With GGA-PBEsol, we obtain for ordered Si1.5Ge0.5C (space group I-4m2) a minimum optical phonon frequency ω_min at the Γ point (imaginary modes negative) of 121.7 cm⁻¹.
Calculations on ordered HgSe0.2Te0.8 (space group Cm) with Stillinger-Weber (force field) yield a minimum optical phonon frequency ω_min at the Γ point (imaginary modes negative) of 41.30 cm⁻¹.
With PET-OMAD-S (machine-learned potential), we obtain for Ru2GeSi (space group P21) a minimum optical phonon frequency ω_min at the Γ point (imaginary modes negative) of 124.4 cm⁻¹.
Calculations on TiMoAl6 (space group C2/m) with PET-OMat-S (machine-learned potential) yield a minimum optical phonon frequency ω_min at the Γ point (imaginary modes negative) of 166.3 cm⁻¹.
Calculations on ordered Hg0.8Zn0.2Se (space group R3m) with Stillinger-Weber (force field) yield a minimum optical phonon frequency ω_min at the Γ point (imaginary modes negative) of 25.00 cm⁻¹.
With GGA-PBE, we obtain for IrNi2Au (space group Pmmm) a minimum optical phonon frequency ω_min at the Γ point (imaginary modes negative) of 79.37 cm⁻¹.
Calculations on ordered Hf0.5Zr0.5N (space group Pmmn) with GGA-PBEsol yield a minimum optical phonon frequency ω_min at the Γ point (imaginary modes negative) of 140.5 cm⁻¹.
Calculations on TiTaNbMo3 (space group Cmm2) with PET-OMat-S (machine-learned potential) yield a minimum optical phonon frequency ω_min at the Γ point (imaginary modes negative) of 50.92 cm⁻¹.